When a vacuum-separated HfO2 (010) slab containing 4 cation planes and constructed from the antipolar orthorhombic structure (space group Pbca) (clean slab, indexed to a 10.0 × 5.2 × 5.0 Å bulk cell) is calculated with r2SCAN+rVV10 (remark: not checked against measurements; it may have no barrier to the lower form; only metastable), the surface stress along the cell's 5.04 Å edge (positive if tensile) is -2.29 N/m, the surface stress perpendicular to the cell's 5.04 Å edge (positive if tensile) is -4.66 N/m and the magnitude of the shear surface stress along the cell's 5.04 Å edge is 0.01 N/m.